crystal  symmetry  theory  G_H [GPa]  VRH-averaged elastic modulus E [GPa]  elastic tensor component C11 [GPa]  elastic tensor component C12 [GPa]  elastic tensor component C13 [GPa]  elastic tensor component C33 [GPa]
Cd3Hg2S4Te  R3m  PET-MAD-S 1.6 (machine-learned potential)  14.39  39.58  77.06  42.90  38.35  84.39